Compound & Space group & System & Method & Remark & Result \\
\hline
HfCl$_{4}$/GaN(10$\bar{1}$0), clean surface & - & molecular adsorption, coverage 1.01 nm⁻² & r2SCAN+rVV10 & not checked against measurements & adsorption energy (negative if bound) -3.96 eV \\
2H-MoS$_{2}$ & - & H at an interstitial site paired with a C-on-S substitution, 2H polytype, at the measured lattice, charge -1, C3v symmetry, local vibrational mode: the 2nd highest of 5, a bend or wag of H across its bond to C, 2-fold degenerate & RPBE & - & harmonic frequency 834 1/cm \\
amorphous InGaZnO_x (In/Ga/Zn molar ratio 1/2/1) & - & O atom (bonded to 1 In and 2 Ga at 1.86 to 2.16 Å) (the higher in coupling of 2 such), pristine structure from quench run 4 & r2SCAN with semicore states & such values missed their lab check; a learned potential made the glass & ¹⁷O quadrupolar coupling constant C_Q 5.88 MHz \\
gaseous SnMe(NMe2) & - & name: (dimethylamido)(methyl)tin & ωB97M-V//ωB97X-D3(BJ) & - & Sn 5p contribution to the orbital occupied by the extra electron at the optimized anion geometry 89 %; N 2p contribution to the orbital occupied by the extra electron at the optimized anion geometry 5 %; root-mean-square radius of the excess electron's orbital at the optimized anion geometry 2.4 Å \\
gaseous ZrCl3(OMe)⁺ & - & doublet, cation of: trichloro(methoxo)zirconium & ωB97X-D3(BJ) & - & center–ligand internuclear distance R(Zr–Cl) 2.275 Å; r(Zr-O) 2.155 Å; smallest chlorine–zirconium–chlorine angle 113 degrees; widest Cl–Zr–Cl angle 115 degrees; smallest angle subtended at zirconium by its chlorine and oxygen neighbours 104 degrees; largest ∠Cl–Zr–O 107 degrees \\
HfN & Fm$\bar{3}$m & tensile loading in the [100] direction, uniaxial stress state & r2SCAN & past the first instability in r2SCAN & strain perpendicular to both the pulling direction and [010] at 8.8% axial extension -1.2 %; strain perpendicular to both the pulling direction and [010] at 10% axial extension -1.4 %; strain perpendicular to both the pulling direction and [010] at 11% axial extension -1.6 %; strain perpendicular to both the pulling direction and [010] at 12.5% axial extension -1.8 %; strain perpendicular to both the pulling direction and [010] at 15% axial extension -2.1 % \\
r-TiO$_{2}$ (rutile phase) & - & (100) film strained 25% of the way to the lattice of WO2, space group Pnnm, the ideal rutile cell's axes & LDA & the same calculation in r2SCAN+rVV10 missed its lab check; r2SCAN+rVV10 missed a lab check of how strain shifts anatase's soft mode; undoped rutile TiO2 comes out much too soft & soft-mode frequency (E ∥ a) 140 1/cm; b-axis soft-mode frequency 126 1/cm; soft-mode frequency (E ∥ c) 143 1/cm; relative weight of the soft mode in the phonon part of the permittivity (E ∥ a) 0.97; fraction of the b-axis ionic permittivity due to the soft mode 0.98; fraction of the c-axis ionic permittivity due to the soft mode 1 \\
gaseous B(NiPr2)3 & - & - & PBE0-D3(BJ) & - & B-N bond length (central atom to ligand) 1.448 Å; IAO charge on the central B 0.35 e; QTAIM atomic charge q(B) at the central atom 2.23 e \\
gaseous BH2(AsH3) & - & name: (arsine)dihydridoboron & ωB97M-V//ωB97X-D3(BJ) & - & B 2p contribution to the orbital from which the electron is removed in vertical ionisation 70 %; H 1s contribution to the orbital from which the electron is removed in vertical ionisation 16 %; As 4p contribution to the orbital from which the electron is removed in vertical ionisation 5 %; weight of the vertical-ionisation hole orbital outside the span of the occupied free-atom shells 9 %; √⟨r²⟩ of the orbital emptied upon vertical ionization 1.7 Å \\
SiO$_{2}$(101) surface (α-cristobalite) bearing 4.9 OH/nm² as single silanols & - & reaction O-Sn(NMe2)3* + H2O + H2O → O-Sn(NMe2)2(OH)* + HNMe2 + H2O (co-reactant's ligand exchange; following O-H* + Sn(NMe2)4 → O-Sn(NMe2)3* + HNMe2; the grafted Sn is bonded to one O of the surface), periodic surface cell, 1.63 nm² & transition-state theory on ωB97M-V//r2SCAN+rVV10 & r2SCAN+rVV10 missed its lab check on barriers; the products lie above the transition state & log10 of the rate coefficient in s⁻¹ for crossing the barrier out of the adsorbed state at 100 °C 9.4; log10 of the rate coefficient in s⁻¹ for crossing the barrier out of the adsorbed state at 200 °C 9.8; log10 of the rate coefficient in s⁻¹ for crossing the barrier out of the adsorbed state at 300 °C 10.1; log10 of the rate coefficient in s⁻¹ for crossing the barrier out of the adsorbed state at 400 °C 10.3 \\
w-AlN & - & O-on-N substitution, q = +1, defect density 1×10²⁰ cm⁻³, without phonon-carrier scattering, orientational average & PBEsol (partly with r2SCAN force constants) + T-matrix and Boltzmann transport & the same calculation in r2SCAN missed its lab check on dopants that give free carriers; the defect's scattering is probably a little low & lattice thermal conductivity at 300 K with defect scattering from force-constant changes only 273 W/(m·K) \\
Mo–F bond scission of MoF* to Mo* + F* over Mo(110) & - & - & RPBE//rev-vdW-DF2 & this method puts whole depositions too far uphill & reaction energy for separately adsorbed reactants and products 0.41 eV \\